| compound | space group | functional | band center ε_5f − E_VBM of occupied Pu states [eV] | Se 4p orbital occupancy per atom | band center ε_4p − E_VBM of occupied Se states [eV] |
|---|---|---|---|---|---|
| Tl2ScPuSe4 | P2/m, #10 | r²SCAN+rVV10 | -0.63 | 4.6 | -2.70 |